First-principles data

We ran r²SCAN on Ru6Al5As [Immm, #71] and found that its elastic shear modulus is 120 GPa, its E is 307 GPa, its transverse contraction ratio is 0.27, its mass per unit volume is 8.51 g/cm3, its bulk modulus (K) is 226 GPa and its A^U is 0.00.